Relaxed structures from a DFT study of the ligand transfer F* + Zn(CH3)2 → CH3* + ZnF(CH3), which hands CH3 to a top Zr atom (originally bonded to 6 F) on β-ZrF4(100)

They can include metastable forms and reference structures, such as a clean host or a free molecule. Learned potentials proposed many of the starting structures, and made any amorphous part.

A slab (C2F128H6ZnZr32), relaxed in r2SCAN+rVV10 with the first 54 atoms held:
169
Lattice="12.5928 0 0 3.1541 12.1914 0 0 0 30" pbc="T T F"
F 8.293 0.229 6.013
F 3.203 1.425 6
F 3.574 6.325 6.014
F 11.076 7.521 6
F 10.513 4.226 6.604
F 6.764 6.041 6.618
F 5.794 10.322 6.604
F 14.638 12.137 6.617
F 1.495 4.386 6.896
F 9.369 10.482 6.896
F 5.878 0.895 7.079
F 13.751 6.991 7.079
F 4.005 3.724 7.285
F 11.879 9.819 7.285
Zr 4.113 1.719 7.613
Zr 2.83 5.574 7.57
Zr 11.987 7.815 7.613
Zr 10.704 11.67 7.57
F 10.845 2.102 8.087
F 6.126 8.197 8.088
F 8.74 5.354 8.188
F 4.021 11.45 8.188
F 11.486 5.972 8.32
F 6.767 12.068 8.32
F 4.787 5.819 8.4
F 12.66 11.915 8.4
Zr 11.532 0.152 8.48
Zr 10.416 4.125 8.471
Zr 6.812 6.248 8.48
Zr 5.697 10.221 8.471
F 7.436 0.999 9.049
F 2.662 2.151 9
F 2.717 7.094 9.049
F 10.536 8.247 9.001
F 0.376 1.393 9.327
F 5.309 2.244 9.284
F 8.855 3.015 9.265
F 12.305 3.808 9.312
F 6.688 4.335 9.289
F 8.249 7.488 9.327
F 13.182 8.34 9.285
F 4.135 9.111 9.265
F 7.586 9.904 9.312
F 14.561 10.431 9.289
F 2.225 4.56 9.396
F 10.1 10.656 9.396
F 10.72 0.757 10.428
Zr 7.088 2.545 10.386
Zr 1.327 2.974 10.4
F 10.132 5.055 10.414
F 6.001 6.853 10.428
Zr 2.369 8.641 10.386
Zr 9.201 9.069 10.4
F 5.413 11.15 10.414
F 6.208 0.953 11.438
F 1.83 1.192 11.448
F 14.081 7.049 11.439
F 9.705 7.29 11.448
F 8.64 1.645 11.489
F 3.09 3.339 11.499
F 8.03 4.056 11.456
F 13.389 4.643 11.537
F 3.92 7.741 11.492
F 10.965 9.439 11.499
F 3.31 10.152 11.46
F 8.673 10.739 11.54
F 12.281 2.46 11.565
F 5.626 3.475 11.56
F 7.561 8.558 11.564
F 13.497 9.571 11.557
Zr 9.381 5.391 12.343
Zr 4.662 11.486 12.344
F 12.212 0.097 12.366
Zr 10.607 1.465 12.367
F 10.291 3.488 12.391
F 7.493 6.195 12.361
Zr 5.887 7.561 12.367
F 5.57 9.583 12.39
F 5.09 5.687 12.748
F 12.962 11.78 12.749
F 11.387 5.684 12.773
F 6.668 11.778 12.775
F 2.687 5.174 13.127
F 10.562 11.272 13.139
F 4.604 1.788 13.154
Zr 4.302 3.818 13.178
Zr 13.401 5.987 13.154
F 12.48 7.884 13.158
Zr 12.175 9.912 13.177
Zr 8.682 12.085 13.155
F 1.508 0.661 13.964
F 6.909 1.268 13.955
F 9.3 1.787 13.977
F 13.083 4.038 14.032
F 8.603 4.336 14.011
F 9.379 6.753 13.965
F 2.192 7.356 13.96
F 4.583 7.886 13.984
F 8.362 10.137 14.033
F 3.897 10.432 14.022
F 11.804 1.856 14.085
F 2.672 2.845 14.064
F 6.213 3.654 14.082
F 7.085 7.953 14.082
F 10.54 8.938 14.056
F 14.096 9.75 14.07
F 4.873 0.183 15.095
Zr 0.974 2.311 15.137
Zr 7.821 2.723 15.122
F 4.161 4.636 15.106
F 12.746 6.275 15.092
Zr 8.845 8.407 15.135
Zr 3.099 8.817 15.122
F 12.04 10.712 15.114
F 9.596 3.206 16.088
F 4.86 9.289 16.127
F 0.237 0.658 16.238
F 8.227 0.941 16.199
F 2.606 1.475 16.235
F 6.059 2.195 16.203
F 8.108 6.763 16.237
F 3.501 7.049 16.215
F 10.481 7.573 16.229
F 13.916 8.299 16.195
F 1.871 3.904 16.257
F 9.747 9.999 16.256
F 12.162 3.026 16.482
F 7.367 4.223 16.52
F 7.437 9.135 16.473
F 15.233 10.321 16.514
Zr 4.492 1.118 17.043
Zr 12.36 7.208 17.041
Zr 3.336 5.138 17.052
F 11.44 5.349 17.106
Zr 11.212 11.231 17.05
F 6.72 11.457 17.123
F 5.394 5.705 17.201
F 13.266 11.798 17.194
F 4.108 3.207 17.331
F 14.077 6.061 17.431
F 11.972 9.302 17.359
F 9.363 12.151 17.435
Zr 10.7 3.527 17.941
Zr 7.303 5.733 17.912
Zr 15.174 11.828 17.904
Zr 5.994 9.625 17.953
F 9.223 5.143 18.232
F 4.496 11.233 18.241
F 11.631 1.539 18.44
F 6.939 7.647 18.441
F 9.173 2.545 18.541
F 4.506 8.639 18.632
F 4.284 1.121 18.905
F 3.457 5.208 18.919
F 12.132 7.186 18.899
F 11.347 11.337 18.924
F 11.607 4.036 19.505
F 6.8 4.912 19.521
F 6.913 10.155 19.506
F 14.652 10.95 19.488
H 9.353 1.461 20.691
H 11.934 9.041 20.676
H 10.991 1.191 21.299
C 9.934 0.973 21.477
Zn 12.736 11.277 21.51
C 12.372 9.4 21.611
H 13.286 8.826 21.783
H 9.664 1.448 22.423
H 11.674 9.16 22.416

A slab (C2F128H6ZnZr32), relaxed in r2SCAN+rVV10 with the first 54 atoms held:
169
Lattice="12.5928 0 0 3.1541 12.1914 0 0 0 30" pbc="T T F"
F 8.293 0.229 6.013
F 3.203 1.425 6
F 3.574 6.325 6.014
F 11.076 7.521 6
F 10.513 4.226 6.604
F 6.764 6.041 6.618
F 5.794 10.322 6.604
F 14.638 12.137 6.617
F 1.495 4.386 6.896
F 9.369 10.482 6.896
F 5.878 0.895 7.079
F 13.751 6.991 7.079
F 4.005 3.724 7.285
F 11.879 9.819 7.285
Zr 4.113 1.719 7.613
Zr 2.83 5.574 7.57
Zr 11.987 7.815 7.613
Zr 10.704 11.67 7.57
F 10.845 2.102 8.087
F 6.126 8.197 8.088
F 8.74 5.354 8.188
F 4.021 11.45 8.188
F 11.486 5.972 8.32
F 6.767 12.068 8.32
F 4.787 5.819 8.4
F 12.66 11.915 8.4
Zr 11.532 0.152 8.48
Zr 10.416 4.125 8.471
Zr 6.812 6.248 8.48
Zr 5.697 10.221 8.471
F 7.436 0.999 9.049
F 2.662 2.151 9
F 2.717 7.094 9.049
F 10.536 8.247 9.001
F 0.376 1.393 9.327
F 5.309 2.244 9.284
F 8.855 3.015 9.265
F 12.305 3.808 9.312
F 6.688 4.335 9.289
F 8.249 7.488 9.327
F 13.182 8.34 9.285
F 4.135 9.111 9.265
F 7.586 9.904 9.312
F 14.561 10.431 9.289
F 2.225 4.56 9.396
F 10.1 10.656 9.396
F 10.72 0.757 10.428
Zr 7.088 2.545 10.386
Zr 1.327 2.974 10.4
F 10.132 5.055 10.414
F 6.001 6.853 10.428
Zr 2.369 8.641 10.386
Zr 9.201 9.069 10.4
F 5.413 11.15 10.414
F 6.21 0.951 11.436
F 1.83 1.192 11.448
F 14.068 7.053 11.435
F 9.707 7.291 11.447
F 8.642 1.645 11.491
F 3.087 3.341 11.505
F 8.032 4.052 11.459
F 13.39 4.647 11.531
F 3.917 7.736 11.492
F 10.975 9.445 11.484
F 3.311 10.148 11.463
F 8.677 10.735 11.545
F 12.281 2.461 11.565
F 5.627 3.479 11.561
F 7.559 8.557 11.564
F 13.498 9.568 11.56
Zr 9.381 5.388 12.343
Zr 4.662 11.485 12.345
F 12.213 0.095 12.361
Zr 10.608 1.464 12.368
F 10.294 3.488 12.395
F 7.491 6.191 12.356
Zr 5.883 7.561 12.367
F 5.568 9.583 12.391
F 5.091 5.689 12.752
F 11.39 5.687 12.774
F 6.668 11.782 12.766
F 12.963 11.782 12.753
F 4.604 1.789 13.14
F 2.689 5.176 13.13
Zr 13.406 5.988 13.149
F 10.565 11.283 13.139
Zr 4.305 3.821 13.183
F 12.477 7.888 13.185
Zr 12.172 9.913 13.172
Zr 8.68 12.088 13.154
F 2.2 7.372 13.934
F 1.514 0.663 13.964
F 6.905 1.27 13.959
F 9.301 1.785 13.982
F 13.094 4.022 14.007
F 8.609 4.324 14.02
F 9.371 6.744 13.954
F 4.584 7.89 13.993
F 10.497 8.952 13.992
F 8.342 10.158 14.043
F 3.901 10.438 14.032
F 11.807 1.841 14.084
F 2.691 2.846 14.08
F 6.208 3.649 14.091
F 7.085 7.95 14.075
F 14.101 9.771 14.064
F 4.864 0.206 15.093
Zr 0.979 2.313 15.132
Zr 7.82 2.714 15.127
F 4.164 4.654 15.111
F 12.784 6.25 15.092
Zr 8.845 8.408 15.115
Zr 3.085 8.824 15.124
F 12.03 10.67 15.124
F 9.574 3.163 16.131
F 10.53 7.579 16.127
F 4.842 9.282 16.142
F 8.23 0.911 16.198
F 2.604 1.493 16.249
F 6.078 2.19 16.228
F 8.141 6.773 16.237
F 3.46 7.049 16.223
F 13.879 8.293 16.152
F 0.252 0.654 16.251
F 1.87 3.924 16.253
F 9.745 9.972 16.259
F 12.16 3.036 16.435
F 7.424 9.139 16.444
F 7.364 4.242 16.501
F 15.212 10.294 16.555
Zr 4.491 1.121 17.046
F 11.406 5.328 16.992
Zr 12.344 7.183 17.032
Zr 3.332 5.144 17.058
Zr 11.205 11.209 17.06
F 6.704 11.47 17.12
F 5.39 5.735 17.22
F 13.264 11.763 17.239
F 4.117 3.218 17.322
F 11.964 9.274 17.388
F 9.353 12.13 17.429
F 14.036 6.053 17.477
Zr 10.725 3.544 17.933
Zr 7.316 5.741 17.907
Zr 6.017 9.613 17.947
Zr 15.181 11.845 17.916
F 9.232 5.146 18.226
F 4.477 11.165 18.252
F 11.66 1.591 18.381
F 7.028 7.658 18.445
F 4.598 8.551 18.644
F 9.244 2.578 18.659
H 14.309 8.691 18.735
F 11.756 7.095 18.83
F 4.294 1.131 18.909
F 3.437 5.189 18.927
F 11.333 11.301 18.93
F 11.716 4.109 19.432
F 6.802 4.917 19.511
F 6.943 10.17 19.488
F 14.716 11.36 19.667
H 14.401 7.304 19.827
C 14.257 8.388 19.792
H 2.529 8.846 20.273
Zn 12.575 8.877 20.596
H 10.086 9.194 20.694
C 10.902 9.317 21.412
H 10.883 10.355 21.75
H 10.687 8.677 22.271

A slab (C2F128H6ZnZr32), relaxed in r2SCAN+rVV10 with the first 54 atoms held:
169
Lattice="12.5928 0 0 3.1541 12.1914 0 0 0 30" pbc="T T F"
F 8.293 0.229 6.013
F 3.203 1.425 6
F 3.574 6.325 6.014
F 11.076 7.521 6
F 10.513 4.226 6.604
F 6.764 6.041 6.618
F 5.794 10.322 6.604
F 14.638 12.137 6.617
F 1.495 4.386 6.896
F 9.369 10.482 6.896
F 5.878 0.895 7.079
F 13.751 6.991 7.079
F 4.005 3.724 7.285
F 11.879 9.819 7.285
Zr 4.113 1.719 7.613
Zr 2.83 5.574 7.57
Zr 11.987 7.815 7.613
Zr 10.704 11.67 7.57
F 10.845 2.102 8.087
F 6.126 8.197 8.088
F 8.74 5.354 8.188
F 4.021 11.45 8.188
F 11.486 5.972 8.32
F 6.767 12.068 8.32
F 4.787 5.819 8.4
F 12.66 11.915 8.4
Zr 11.532 0.152 8.48
Zr 10.416 4.125 8.471
Zr 6.812 6.248 8.48
Zr 5.697 10.221 8.471
F 7.436 0.999 9.049
F 2.662 2.151 9
F 2.717 7.094 9.049
F 10.536 8.247 9.001
F 0.376 1.393 9.327
F 5.309 2.244 9.284
F 8.855 3.015 9.265
F 12.305 3.808 9.312
F 6.688 4.335 9.289
F 8.249 7.488 9.327
F 13.182 8.34 9.285
F 4.135 9.111 9.265
F 7.586 9.904 9.312
F 14.561 10.431 9.289
F 2.225 4.56 9.396
F 10.1 10.656 9.396
F 10.72 0.757 10.428
Zr 7.088 2.545 10.386
Zr 1.327 2.974 10.4
F 10.132 5.055 10.414
F 6.001 6.853 10.428
Zr 2.369 8.641 10.386
Zr 9.201 9.069 10.4
F 5.413 11.15 10.414
F 6.208 0.952 11.437
F 1.829 1.191 11.447
F 14.081 7.049 11.439
F 9.706 7.29 11.448
F 8.64 1.645 11.489
F 3.088 3.339 11.501
F 8.029 4.057 11.457
F 13.389 4.643 11.539
F 3.92 7.741 11.491
F 10.964 9.439 11.498
F 3.31 10.152 11.459
F 8.673 10.739 11.54
F 12.28 2.46 11.565
F 5.623 3.476 11.559
F 7.561 8.557 11.564
F 13.497 9.571 11.557
Zr 9.381 5.391 12.343
Zr 4.662 11.486 12.345
F 12.21 0.096 12.369
Zr 10.607 1.464 12.368
F 10.29 3.488 12.391
F 7.493 6.195 12.362
Zr 5.888 7.561 12.367
F 5.571 9.583 12.389
F 5.089 5.687 12.748
F 12.961 11.781 12.748
F 11.388 5.683 12.773
F 6.668 11.78 12.77
F 2.687 5.175 13.129
F 10.561 11.272 13.139
F 4.602 1.789 13.15
Zr 4.302 3.819 13.179
Zr 13.401 5.988 13.155
F 12.479 7.884 13.157
Zr 12.175 9.913 13.177
Zr 8.682 12.086 13.154
F 1.509 0.663 13.963
F 6.907 1.269 13.954
F 9.3 1.787 13.978
F 13.085 4.039 14.035
F 8.604 4.337 14.012
F 9.38 6.753 13.965
F 2.191 7.356 13.961
F 4.583 7.886 13.984
F 8.36 10.139 14.034
F 3.898 10.432 14.022
F 11.805 1.859 14.085
F 2.676 2.845 14.07
F 6.213 3.655 14.08
F 7.085 7.953 14.082
F 10.539 8.939 14.054
F 14.096 9.75 14.068
F 4.869 0.186 15.093
Zr 0.974 2.31 15.139
Zr 7.82 2.723 15.122
F 4.163 4.639 15.106
F 12.745 6.277 15.093
Zr 8.845 8.408 15.136
Zr 3.099 8.817 15.121
F 12.04 10.711 15.113
F 9.594 3.204 16.091
F 4.859 9.29 16.127
F 0.234 0.656 16.236
F 8.224 0.942 16.197
F 2.603 1.475 16.239
F 6.057 2.196 16.201
F 8.109 6.764 16.237
F 3.501 7.051 16.214
F 10.482 7.575 16.229
F 13.916 8.302 16.196
F 1.87 3.905 16.258
F 9.748 9.999 16.255
F 12.162 3.025 16.484
F 7.366 4.223 16.521
F 7.437 9.136 16.472
F 15.233 10.324 16.508
Zr 4.491 1.119 17.043
Zr 12.361 7.211 17.041
Zr 11.212 11.232 17.05
Zr 3.336 5.138 17.051
F 11.441 5.35 17.106
F 6.717 11.458 17.124
F 5.393 5.707 17.203
F 13.267 11.805 17.184
F 4.108 3.207 17.328
F 14.079 6.063 17.431
F 11.973 9.305 17.362
F 9.361 12.15 17.432
Zr 10.701 3.528 17.942
Zr 7.304 5.735 17.912
Zr 15.171 11.825 17.904
Zr 5.992 9.624 17.953
F 9.223 5.145 18.23
F 4.492 11.232 18.247
F 11.631 1.536 18.442
F 6.939 7.649 18.439
F 9.174 2.549 18.549
F 4.506 8.636 18.632
F 4.289 1.123 18.906
F 3.458 5.203 18.918
F 12.137 7.189 18.9
F 11.352 11.349 18.922
F 11.608 4.039 19.505
F 6.801 4.924 19.526
F 6.912 10.154 19.506
F 14.631 10.909 19.46
H 9.596 1.443 20.619
H 11.982 9.05 20.643
H 11.151 1.093 21.389
C 10.069 0.947 21.468
Zn 12.747 11.278 21.519
C 12.258 9.43 21.629
H 13.083 8.816 21.996
H 11.407 9.273 22.296
H 9.74 1.47 22.369

A slab (CF127H3Zr32), relaxed in r2SCAN+rVV10 with the first 54 atoms held:
163
Lattice="12.5928 0 0 3.1541 12.1914 0 0 0 30" pbc="T T F"
F 8.293 0.229 6.014
F 3.203 1.425 6
F 3.574 6.325 6.014
F 11.076 7.521 6
F 10.513 4.226 6.604
F 6.764 6.041 6.618
F 5.794 10.322 6.604
F 14.638 12.137 6.618
F 1.495 4.386 6.896
F 9.369 10.482 6.896
F 5.878 0.895 7.079
F 13.751 6.991 7.079
F 4.005 3.724 7.285
F 11.879 9.819 7.285
Zr 4.113 1.719 7.613
Zr 2.83 5.574 7.57
Zr 11.987 7.815 7.613
Zr 10.704 11.67 7.57
F 10.845 2.102 8.087
F 6.126 8.197 8.088
F 8.74 5.354 8.188
F 4.021 11.45 8.188
F 11.486 5.972 8.32
F 6.767 12.068 8.32
F 4.787 5.819 8.4
F 12.66 11.915 8.4
Zr 11.532 0.152 8.48
Zr 10.416 4.125 8.471
Zr 6.812 6.248 8.48
Zr 5.697 10.221 8.471
F 7.436 0.999 9.049
F 2.662 2.151 9
F 2.717 7.094 9.049
F 10.536 8.247 9.001
F 0.376 1.393 9.327
F 5.309 2.244 9.284
F 8.855 3.015 9.265
F 12.305 3.808 9.312
F 6.688 4.335 9.289
F 8.249 7.488 9.327
F 13.182 8.34 9.285
F 4.135 9.111 9.265
F 7.586 9.904 9.312
F 14.561 10.431 9.289
F 2.225 4.56 9.396
F 10.1 10.656 9.396
F 10.72 0.757 10.428
Zr 7.088 2.545 10.386
Zr 1.327 2.974 10.4
F 10.132 5.055 10.414
F 6.001 6.853 10.428
Zr 2.369 8.641 10.386
Zr 9.201 9.069 10.4
F 5.413 11.15 10.414
F 6.184 0.964 11.445
F 14.087 7.043 11.428
F 9.706 7.29 11.444
F 1.836 1.195 11.455
F 8.636 1.639 11.493
F 3.117 3.347 11.459
F 8.03 4.053 11.459
F 13.395 4.631 11.549
F 3.923 7.739 11.489
F 10.954 9.443 11.512
F 3.315 10.148 11.459
F 8.67 10.748 11.531
F 12.283 2.457 11.571
F 5.628 3.465 11.568
F 7.56 8.559 11.563
F 13.501 9.579 11.558
Zr 9.381 5.391 12.34
Zr 4.662 11.484 12.347
F 12.209 0.091 12.357
Zr 10.608 1.462 12.368
F 10.291 3.483 12.388
F 7.497 6.196 12.355
Zr 5.887 7.561 12.366
F 5.576 9.586 12.396
F 5.1 5.684 12.759
F 11.384 5.685 12.755
F 6.67 11.784 12.796
F 12.96 11.782 12.752
F 2.698 5.207 13.105
Zr 13.395 5.996 13.149
F 12.471 7.885 13.103
F 10.559 11.264 13.149
F 4.595 1.79 13.238
Zr 4.291 3.818 13.163
Zr 12.176 9.913 13.185
Zr 8.687 12.08 13.158
F 6.932 1.285 13.918
F 2.566 2.879 13.911
F 1.484 0.632 13.976
F 9.319 1.789 13.99
F 8.617 4.34 14.017
F 9.387 6.764 13.958
F 2.169 7.363 13.969
F 4.569 7.882 13.975
F 8.374 10.091 13.99
F 3.883 10.416 14.016
F 11.823 1.838 14.094
F 6.218 3.674 14.076
F 13.051 4.103 14.074
F 7.072 7.939 14.082
F 10.584 8.929 14.115
F 14.074 9.736 14.087
F 4.997 0.104 15.122
Zr 0.991 2.328 15.121
Zr 7.812 2.725 15.109
F 4.122 4.558 15.108
F 12.698 6.35 15.078
Zr 8.84 8.4 15.135
Zr 3.097 8.809 15.126
F 12.042 10.748 15.121
F 2.805 1.532 16.007
F 9.568 3.193 16.112
F 4.846 9.258 16.136
F 8.219 0.941 16.214
F 6.052 2.195 16.181
F 8.07 6.751 16.205
F 3.503 7.011 16.186
F 13.955 8.302 16.249
F 1.884 3.848 16.291
F 10.434 7.569 16.284
F 9.719 10.018 16.254
F 0.496 0.775 16.405
F 12.122 3.055 16.419
F 7.357 4.214 16.522
F 7.426 9.137 16.46
F 15.23 10.37 16.465
Zr 4.508 1.111 17.045
Zr 12.357 7.218 17.036
Zr 3.341 5.121 17.065
F 11.443 5.369 17.116
Zr 11.185 11.226 17.054
F 6.7 11.468 17.095
F 5.388 5.703 17.191
F 11.961 9.292 17.313
F 13.237 11.743 17.291
F 4.132 3.215 17.395
F 14.066 6.029 17.391
F 9.364 12.171 17.494
Zr 10.698 3.541 17.926
Zr 7.301 5.734 17.901
Zr 5.991 9.623 17.948
Zr 15.168 11.847 17.893
F 9.224 5.176 18.22
F 4.488 11.151 18.211
F 11.56 1.571 18.37
F 6.971 7.649 18.436
F 9.177 2.61 18.625
F 4.541 8.584 18.648
F 4.191 1.109 18.896
F 3.444 5.255 18.931
F 12.208 7.225 18.908
F 11.292 11.23 18.932
F 11.639 4.044 19.48
F 6.785 4.924 19.513
F 6.932 10.159 19.489
H 14.918 10.048 19.9
C 14.83 11.144 19.92
H 13.813 11.407 20.233
H 15.54 11.516 20.663

A slab (C2F128H6ZnZr32), relaxed in r2SCAN+rVV10 with the first 54 atoms held:
169
Lattice="12.5928 0 0 3.1541 12.1914 0 0 0 30" pbc="T T F"
F 8.293 0.229 6.013
F 3.203 1.425 6
F 3.574 6.325 6.014
F 11.076 7.521 6
F 10.513 4.226 6.604
F 6.764 6.041 6.618
F 5.794 10.322 6.604
F 14.638 12.137 6.617
F 1.495 4.386 6.896
F 9.369 10.482 6.896
F 5.878 0.895 7.079
F 13.751 6.991 7.079
F 4.005 3.724 7.285
F 11.879 9.819 7.285
Zr 4.113 1.719 7.613
Zr 2.83 5.574 7.57
Zr 11.987 7.815 7.613
Zr 10.704 11.67 7.57
F 10.845 2.102 8.087
F 6.126 8.197 8.088
F 8.74 5.354 8.188
F 4.021 11.45 8.188
F 11.486 5.972 8.32
F 6.767 12.068 8.32
F 4.787 5.819 8.4
F 12.66 11.915 8.4
Zr 11.532 0.152 8.48
Zr 10.416 4.125 8.471
Zr 6.812 6.248 8.48
Zr 5.697 10.221 8.471
F 7.436 0.999 9.049
F 2.662 2.151 9
F 2.717 7.094 9.049
F 10.536 8.247 9.001
F 0.376 1.393 9.327
F 5.309 2.244 9.284
F 8.855 3.015 9.265
F 12.305 3.808 9.312
F 6.688 4.335 9.289
F 8.249 7.488 9.327
F 13.182 8.34 9.285
F 4.135 9.111 9.265
F 7.586 9.904 9.312
F 14.561 10.431 9.289
F 2.225 4.56 9.396
F 10.1 10.656 9.396
F 10.72 0.757 10.428
Zr 7.088 2.545 10.386
Zr 1.327 2.974 10.4
F 10.132 5.055 10.414
F 6.001 6.853 10.428
Zr 2.369 8.641 10.386
Zr 9.201 9.069 10.4
F 5.413 11.15 10.414
F 6.183 0.962 11.445
F 14.104 7.034 11.429
F 9.709 7.281 11.437
F 3.312 10.161 11.446
F 1.833 1.193 11.464
F 8.633 1.643 11.494
F 3.098 3.339 11.486
F 8.022 4.062 11.458
F 3.925 7.747 11.485
F 10.949 9.419 11.514
F 8.651 10.751 11.521
F 12.282 2.461 11.565
F 5.616 3.453 11.566
F 13.395 4.635 11.554
F 7.569 8.551 11.564
F 13.502 9.579 11.556
Zr 9.384 5.396 12.335
F 12.211 0.1 12.371
Zr 10.61 1.465 12.368
F 10.281 3.483 12.373
F 7.499 6.199 12.377
Zr 5.889 7.558 12.371
F 5.58 9.584 12.383
Zr 4.663 11.484 12.35
F 5.093 5.672 12.743
F 12.963 11.783 12.724
F 11.384 5.661 12.779
F 6.668 11.778 12.82
F 2.698 5.194 13.128
Zr 13.398 5.995 13.149
F 12.457 7.87 13.058
F 10.556 11.252 13.084
F 4.604 1.783 13.245
Zr 4.285 3.811 13.177
Zr 12.181 9.915 13.17
Zr 8.692 12.076 13.156
F 6.942 1.265 13.927
F 1.472 0.617 14.01
F 9.322 1.803 13.989
F 2.587 2.848 13.992
F 6.237 3.678 14.047
F 8.629 4.37 14.016
F 9.412 6.801 13.951
F 2.148 7.356 13.988
F 4.572 7.862 13.961
F 8.424 10.076 13.98
F 3.87 10.39 13.98
F 11.827 1.874 14.091
F 13.087 4.121 14.111
F 7.084 7.965 14.086
F 14.017 9.717 14.122
F 10.667 8.938 14.213
F 12.006 10.932 15.049
F 4.996 0.088 15.134
Zr 7.812 2.75 15.093
F 4.151 4.548 15.121
F 12.634 6.385 15.091
Zr 3.123 8.815 15.147
Zr 0.968 2.301 15.176
Zr 8.854 8.401 15.153
F 2.728 1.467 16.136
F 6.016 2.203 16.136
F 9.574 3.256 16.096
F 4.91 9.206 16.108
F 8.203 1.031 16.227
F 8.041 6.738 16.178
F 3.526 6.979 16.172
F 9.723 10.069 16.243
F 1.894 3.838 16.317
F 14.019 8.266 16.27
F 0.335 0.751 16.426
F 12.125 3.132 16.435
F 10.404 7.538 16.37
F 2.706 10.375 16.384
F 7.335 4.206 16.523
F 7.465 9.132 16.486
Zr 12.393 7.25 17
F 11.994 9.321 17.015
Zr 11.233 11.274 16.966
Zr 4.529 1.106 17.059
Zr 3.342 5.112 17.074
F 5.379 5.692 17.235
F 6.791 11.447 17.168
F 13.202 11.889 17.217
F 4.132 3.201 17.4
F 11.535 5.441 17.355
F 14.065 6.039 17.405
F 6.309 0.016 17.54
Zr 10.656 3.527 17.948
Zr 7.304 5.731 17.901
Zr 5.99 9.594 17.955
Zr 15.143 11.8 18.013
F 4.502 11.078 18.131
F 9.234 5.217 18.189
F 11.409 1.59 18.296
F 7.015 7.64 18.449
F 9.061 2.676 18.593
F 4.561 8.505 18.62
F 14.182 10.098 18.738
F 4.321 1.126 18.925
F 3.412 5.226 18.945
F 12.47 7.686 18.904
F 11.431 10.917 18.881
F 6.827 4.936 19.534
F 6.868 10.111 19.544
F 11.496 3.983 19.579
Zn 12.853 9.593 20.024
C 15.5 12.045 20.172
H 0.463 0.673 20.336
H 3.301 11.14 20.641
H 11.405 0.135 20.663
C 12.289 9.383 21.836
H 11.212 9.22 21.856
H 12.788 8.526 22.286
H 12.522 10.276 22.414
